First-principles data

## Br1 Sc1 Te1 (Pmmn, no. 59)
r2SCAN+rVV10 results
effective hole mass parallel to a: 0.19 m_0
hole eff. mass (b direction): 0.44 m_0
c-axis hole mass m_h,c: 30 m_0

## RaCuO2 (Cmcm)
r2SCAN results
c-axis hole mass m_h,c: 0.36 m_0
effective hole mass parallel to a: 15 m_0

## H8 La1 N4 Rb1 (C2/c, no. 15)
r2SCAN results
hole eff. mass (2° from a): 2.4 m_0
hole eff. mass (b direction): 3.1 m_0
effective hole mass along a direction tilted 2° from the normal to the a–b plane: 7.1 m_0

## Cl1 Nb1 O8 Pb2 Se2 (P2_1, no. 4)
r2SCAN results
hole eff. mass (b direction): 2.4 m_0
hole effective mass along a direction 13° from [10−1]: 7.4 m_0
effective mass of holes in the [101] direction: 13 m_0

## Br6 Hg1 Np1 Pb1 (P-31c, no. 163)
r2SCAN+rVV10 results
m_h* (ab plane): 1.7 m_0
c-axis hole mass m_h,c: 3.1 m_0

## As1 O1 Y1 Zn1 (P4/nmm, no. 129)
r2SCAN results
m_h* (ab plane): 0.29 m_0
c-axis hole mass m_h,c: 1.9 m_0

## Cd(BH4)2 (cadmium tetrahydroborate) (P4_2nm, no. 102)
r2SCAN results
m_h* (ab plane): 1.5 m_0
c-axis hole mass m_h,c: 2.0 m_0

## Ag1 As1 Co1 O4 (I-4, no. 82)
r2SCAN+U results
m_h* (ab plane): 3.5 m_0
c-axis hole mass m_h,c: 16 m_0

## Al1 As1 Se3 (C2/m, no. 12)
r2SCAN+rVV10 results
hole eff. mass (b direction): 0.22 m_0
hole eff. mass (15° from a): 49 m_0

## SiO2 (silicon dioxide) (C2/m, no. 12)
r2SCAN results
effective mass of holes at 4° to the c-axis: 3.9 m_0
hole mass 4° off the bc-plane normal: 8.3 m_0
hole eff. mass (b direction): 30 m_0

## Ge1 O4 Rb2 Tl2 (P2_1/m, no. 11)
r2SCAN+rVV10 results
effective mass of holes at 2° to the c-axis: 1.4 m_0
hole eff. mass (b direction): 2.3 m_0
hole mass 2° off the bc-plane normal: 2.7 m_0

## SrSnF4 (P4/nmm)
r2SCAN+rVV10 results
m_h* (ab plane): 2.0 m_0
c-axis hole mass m_h,c: 23 m_0